Calculated properties

According to RPBE ΔSCF on r2SCAN+rVV10 geometries, a surface Ru atom (bonded to 6 Al and 4 Ru, and to C of the adsorbate; 0.1 Å above the adsorbate-free surface's top heavy atom) beside intact adsorbed CF3 on pristine RuAl (110) facet (coverage 1.00 per nm²) (remark: its lab check passed, but had no case like this; at best metastable, as a reacted form is lower) has a Ru 3d5/2 core-level shift with respect to the substrate line of 0.31 eV.
According to r2SCAN ΔSCF on r2SCAN+rVV10 geometries, a Ru atom (bonded to 5 C, and to 2 N and 2 Al of the surface) of intact adsorbed RuCp2 on pristine AlN (10-10) facet (coverage 1.08 per nm²) (remark: not checked against measurements; partly dissociated, with a bond stretched by over 18%; less sure for a transition metal in a compound) has a core-level Ru 3d5/2 binding-energy shift (relative to Ru bonded to 10 C in gaseous RuCp2) of 0.37 eV, an initial-state part of the Ru 3d5/2 shift (relative to Ru bonded to 10 C in gaseous RuCp2) of 2.01 eV and a final-state (screening) part of the Ru 3d5/2 shift (relative to Ru bonded to 10 C in gaseous RuCp2) of -1.64 eV.
At the r2SCAN ΔSCF on r2SCAN+rVV10 geometries level, a Ru atom (bonded to 7 C, and to Mo of the surface) of intact adsorbed tricarbonyl(2,3-dimethylbutadiene)ruthenium on clean Mo(110) (coverage 0.89 per nm²) (remark: not checked against measurements; at best metastable, as a reacted form is lower; less sure for a transition metal in a compound) shows a core-level Ru 3d5/2 binding-energy shift (relative to Ru bonded to 7 C in gaseous Ru(dmbd)(CO)3, after adding the adsorbate-free surface's work function) of -2.09 eV, an initial-state part of the Ru 3d5/2 shift (relative to Ru bonded to 7 C in gaseous Ru(dmbd)(CO)3, after adding the adsorbate-free surface's work function) of 0.42 eV and a final-state (screening) part of the Ru 3d5/2 shift (relative to Ru bonded to 7 C in gaseous Ru(dmbd)(CO)3, after adding the adsorbate-free surface's work function) of -2.51 eV.
According to RPBE ΔSCF on r2SCAN+rVV10 geometries, a Ru atom (bonded to 4 O) of gaseous ruthenium tetroxide (RuO4) (isolated molecule) (remark: its lab check passed, but lacked some of these elements; functionals disagree widely; less sure for a transition metal in a compound) has a core-level Ru 3d5/2 binding-energy shift (relative to Ru bonded to 10 C in gaseous RuCp2) of 9.22 eV.
At the r2SCAN ΔSCF on r2SCAN+rVV10 geometries level, a Ru atom (bonded to 8 C, and to 3 Ru of the surface) of intact adsorbed RuCp2 on clean Ru(0001) (coverage 0.99 per nm²) (remark: not checked against measurements; partly dissociated, with a bond stretched by over 18%; at best metastable, as a reacted form is lower; less sure for a transition metal in a compound) shows a core-level Ru 3d5/2 binding-energy shift (relative to Ru bonded to 10 C in gaseous RuCp2, after adding the adsorbate-free surface's work function) of -0.77 eV, an initial-state part of the Ru 3d5/2 shift (relative to Ru bonded to 10 C in gaseous RuCp2, after adding the adsorbate-free surface's work function) of 2.23 eV and a final-state (screening) part of the Ru 3d5/2 shift (relative to Ru bonded to 10 C in gaseous RuCp2, after adding the adsorbate-free surface's work function) of -3.00 eV.
According to HSE06 ΔSCF on r2SCAN+rVV10 geometries, a Ru atom (in a molecule with no bond to the surface; bonded to 10 C) of intact adsorbed RuCp2 on α-cristobalite SiO2(101) surface with 4.9 single silanol groups per nm² (coverage 0.61 per nm²) (remark: not checked against measurements; less sure for a transition metal in a compound) has a core-level Ru 3d5/2 binding-energy shift (relative to Ru bonded to 10 C in gaseous RuCp2) of 0.17 eV.
At the HSE06 ΔSCF on r2SCAN+rVV10 geometries level, a Ru atom (bonded to 10 C) of intact adsorbed (2,4-dimethylpentadienyl)(ethylcyclopentadienyl)ruthenium on monoclinic HfO2(-111) hydroxylated to 2.3 bridged and 2.3 terminal OH groups/nm² (coverage 0.76 per nm²) (remark: not checked against measurements; less sure for a transition metal in a compound) shows a core-level Ru 3d5/2 binding-energy shift (relative to Ru bonded to 10 C in gaseous Ru(EtCp)(dmpd)) of 0.03 eV.
According to PBEsol ΔSCF on r2SCAN+rVV10 geometries, a Ru atom (in C8H10O2Ru; bonded to 6 C, and to 2 Co of the surface) of the adsorbed product of the step Ru(dmbd)(CO)3 → Ru(dmbd)(CO)2* + CO* (dmbd = 2,3-dimethylbutadiene) on bare Co(0001) (coverage 1.19 per nm²) (remark: not checked against measurements; the product may have lower forms; less sure for a transition metal in a compound) has a core-level Ru 3d5/2 binding-energy shift (relative to Ru bonded to 7 C in gaseous Ru(dmbd)(CO)3, after adding the adsorbate-free surface's work function) of -2.13 eV.